When an F atom (bonded to Mo; one of 3 alike) of intact adsorbed MoF6 on amorphous HfO$_2$ surface at a coverage of 6.7 F atoms per nm² (areal coverage of 0.84 per square nanometer) is calculated with r²SCAN on r²SCAN+rVV10 geometries (remark: one small patch, and a learned potential made the glass; the surface is metastable, as it has a lower form; a bond of the surface opens; less sure, as electrons probably drifted into a level that the hole pulls down), the Bader charge of F (with the core hole, counting its charge) is 0.05 e and the adsorbate's gain of Bader electrons with the core hole (which overstates the charge transfer) is 0.29.
We ran r²SCAN on r²SCAN+rVV10 geometries on an F atom (bonded to 2 Al of the surface; F-surface Al 1.75 to 1.78 Å) of reacted F2 (split into 2 × F (on Al)) on amorphous Al2O3 with 7.2 F per nm² (coverage 0.90 per nm²) (remark: one small patch, and a learned potential made the glass; the surface is metastable, as it has a lower form; other products may be lower) and found that its Bader charge of F (ground state) is -0.87 e, its Bader charge of F (with the core hole, counting its charge) is -0.04 e and its adsorbate's gain of Bader electrons with the core hole (which overstates the charge transfer) is 0.17.